Calculated properties

Task: estimate the PBEsol result for trigonal Mg1 Se4 Te2 Zn5 in No. 157.
Answer: energy of formation -0.65 eV/atom